{"formula": "reduced-density amorphous InGaZnO₄ (ρ = 4.75 g cm⁻³)", "case": "O atom (bonded to 2 In and 1 Ga; 3.77 Å from the defect) at an O vacancy holding one H (charge -1; as H on metal; the missing O was bonded to 2 In and 1 Zn; nearest metals Zn at 1.8 Å, In at 2.3 Å, In at 2.3 Å, Ga at 3.2 Å and Ga at 3.7 Å)", "xc": "HSE06 on r2SCAN geometries", "remark": "such values missed their lab check; a learned potential made the glass; metals trap two of the electrons, and in HSE06 such forms are almost never as stable as charge +1", "oxygen-17 quadrupolar coupling C_Q [MHz]": 4.93}